DFT results

[r2SCAN+D3(BJ)-ATM] monoclinic Mg2SnGeN4 in #7: mean electronic relative permittivity = 5.053, long-wavelength refractive index (mean over directions) = 2.248
[DFT-PBEsol] monoclinic CuNbO3 in #12, biaxial ε_∥ = -1.5%, (100) plane (remark: doubtful): mean electronic relative permittivity = 6.521, long-wavelength refractive index (mean over directions) = 2.554
[r2SCAN+D3(BJ)] rhombohedral RaSrS2 in #166: mean electronic relative permittivity = 4.349, long-wavelength refractive index (mean over directions) = 2.085, birefringence (extraordinary less ordinary index) = 0.012
[DFT-r2SCAN] triclinic InGaAlBAs3N in #1 (remark: doubtful): mean electronic relative permittivity = 11.80, long-wavelength refractive index (mean over directions) = 3.435
[DFT-r2SCAN] orthorhombic BaSrCa2I8 in #71: mean electronic relative permittivity = 3.273, long-wavelength refractive index (mean over directions) = 1.809
[HLE16] cubic Cs3SeO4F in #215: mean electronic relative permittivity = 2.061, long-wavelength refractive index (mean over directions) = 1.435, birefringence (extraordinary less ordinary index) = 0.000
[DFT-PBEsol] monoclinic SrCaAl4O8 in #6: mean electronic relative permittivity = 3.337, long-wavelength refractive index (mean over directions) = 1.827
[DFT-r2SCAN] monoclinic RbNaIn2Br4 in #10: mean electronic relative permittivity = 3.628, long-wavelength refractive index (mean over directions) = 1.905
[DFT-PBEsol] orthorhombic CsCuClBr in #63: mean electronic relative permittivity = 3.864, long-wavelength refractive index (mean over directions) = 1.966
[DFT-r2SCAN] orthorhombic KNa2H2F in #38: mean electronic relative permittivity = 2.455, long-wavelength refractive index (mean over directions) = 1.567
[DFT-r2SCAN] tetragonal Ba4PbTeSe4 in #87: mean electronic relative permittivity = 6.347, long-wavelength refractive index (mean over directions) = 2.519, birefringence (extraordinary less ordinary index) = 0.338
[SG4] rhombohedral RbNaSn2Cl6 in #146, lattice parameters set to KNaSn2Cl6 values (remark: doubtful): mean electronic relative permittivity = 3.305, long-wavelength refractive index (mean over directions) = 1.818, birefringence (extraordinary less ordinary index) = -0.022